Simulation summary

InPd3 in No. 59, (100) surface, 6.9 Å film
functional: r2SCAN
WF: 4.7 eV

AgAl4Cu in No. 156, (11-20) surface, 4.2 Å film
functional: PBEsol
remark: doubtful: the cells may differ in a second way, such as a distortion that only some of them made, so their differences needn't come from the stated change
γ_surf: 1.2 J m-2

Ge2MgO6Sn in No. 15, (001) surface, 10.7 Å film
functional: SevenNet-l3i5 (machine-learned potential)
γ_surf: 0.7 J m-2

O2ScSn in No. 166, arsenic on the tin site, 1 in 7
functional: PBEsol
density of states within about 0.4 eV of the Fermi energy: 0.135 states/eV per atom

Al8GaN10Sc in No. 12
functional: DD-RSH-CAM
computed VBM–CBM gap: 5.5 eV

Cd2MgS4Zn in No. 111
functional: PBEsol
computed VBM–CBM gap: 1.7 eV

CoGaPt in No. 2
functional: PBEsol
density of states within about 0.4 eV of the Fermi energy: 0.921 states/eV per atom
electron spin polarization in an energy window around EF: -56.26 %
maximum spin magnetic moment on a single atom: 1.375 Bohr magnetons

AsSe2 in No. 12, two-dimensional structure, 3 layers
functional: r2SCAN+D3(BJ)
average electron effective mass: 0.22 m_e

AlMg2Zn3 in No. 166, neutral aluminum antisite on the zinc site, 24-atom cell, from the pure elements
functional: r2SCAN
E_form: 0.3 eV

Ga2Te5 in No. 12
functional: LDA
E_form: -0.2 eV/atom

Pt2Ti in No. 71, (010) surface, 11.3 Å film
functional: HSE06
WF: 4.6 eV

BaBi2Mn2 in No. 139, (101) surface, 4.3 Å film
functional: SevenNet-0 (machine-learned potential)
remark: not the ground state
γ_surf: 0.3 J m-2

beta-MoSi2 in P6222
functional: M05-2X
computed largest gap near EF: 2.887 eV
computed energy of the lowest unoccupied state relative to the highest occupied state: 2.887 eV

BaO3Pd in No. 186
functional: LDA
remark: doubtful: it includes the strain energy of another functional's geometry
E_form: -1.8 eV/atom

Cs2NaCrF6 in Fm-3m, (110) surface, 6.1 Å film
functional: LDA+U
E_vac − E_CBM: 2.3 eV

RuTa4 in No. 87
functional: PET-MAD-S 1.6 (machine-learned potential)
Voigt–Reuss–Hill shear modulus: 83.34 GPa
E_VRH: 214.8 GPa
C11: 273.4 GPa
C12: 98.91 GPa
C13: 125.1 GPa
C33: 280.7 GPa